First-principles data

Calculations on Ti4VC4N (I4/m) with DFT-r2SCAN yield a density of 5.17 g/cm3, a decomposition energy (negative if stable) of 52 meV atom⁻¹, a cohesive energy per atom of 6.94 eV atom⁻¹ and a density of states at the Fermi energy of 0.31 per eV per atom.

Calculations on V3Cu2AgSr2O12 (I41/a, No. 88) (temperature: 300) with DFT-r2SCAN (remark: without scattering by spins) yield a LTC in the direction of easiest heat flow at 300 K from the phonon Boltzmann equation at the r2SCAN level of 1.24 W/m-K, a lattice contribution to the thermal conductivity at 300 K (directional average, single isotope per element, r2SCAN + BTE) of 1.16 W/m-K, a BTE-calculated LTC along the a axis at 300 K using r2SCAN of 1.24 W/m-K, a lattice thermal cond. κ_latt ∥ b (T = 300 K, r2SCAN, Boltzmann eq.) of 1.24 W/m-K and a c-axis lattice thermal conductivity at 300 K from the Boltzmann transport equation with r2SCAN of 1.00 W/m-K.